{"formula": "OH adsorbed on hydroxylated monoclinic HfO2(001), with 7.6 bridging OH per nm²", "case": "coverage 0.95 per nm², intact", "xc": "r2SCAN+rVV10", "shortest bond from adsorbate O to surface Hf [Å]": 2.14, "shortest hydrogen bond (O-H···O, from the surface's H to the acceptor) [Å]": 1.97, "largest change in O-H bond length on adsorption [Å]": -0.008}